First-principles data

| Crystal | Symmetry | System | Functional | Calculated minimum direct band gap [eV] |
|---|---|---|---|---|
| RbBiS2 | R3m | - | HSE06 hybrid DFT | 2.409 |
| CdGaAsS | R3m | +2% biaxial strain in the (0001) plane, other dimensions held | evGW0@PBEsol | 1.187 |
| AlAsO4 | Cmcm | fixed AlPO4 cell | HSE06 hybrid DFT | 5.519 |
| AgZn2GaTe4 | I-42m | - | HSEsol+SOC | 1.282 |
| ZnSiN2 | R3m | sheared by +6.75% between the [1-100] and [0001] axes | HSE06 hybrid DFT | 2.001 |
| PbCd3Se2S2 | C2 | sheared by +3% between the [001] and [010] axes | HSE06 hybrid DFT | 2.674 |
| Zn2SnSe4 | I-4 | at 3 gigapascals | HSE06 hybrid DFT | 1.827 |
| Be4CdZn3Se8 | P3m1 | - | HSE06 hybrid DFT | 2.571 |